DFT results

When CH2CCCH2CHC adsorbed on Ir(211) is calculated with rev-vdW-DF2, the minimum bond length from adsorbed-species carbon to surface iridium is 1.94 angstrom and the length of the longest C-C bond within the adsorbed species is 1.51 angstrom.